At the SevenNet-0+D3(BJ) (machine-learned potential) level, a selenium atom occupying a bromine lattice site in tetragonal BeCu2Br4 in I-42m (1/20 substitution) shows a substitutional energy of 0.97 eV.